Simulation summary

With HISS, we obtain for C_Si near the SiO2/4H-SiC polar-face interfaces (model 3) (amorphous SiO2 on 4H-SiC(0001) (Si face), interface no. 1, 4.7 Å from the interface into the SiO2, site with 4 O nearest neighbours) (remark: one site in one model; shallow levels aren't counted) a charge state of lowest formation energy for EF from Ev to Ec of 4H-SiC of 0.00 e.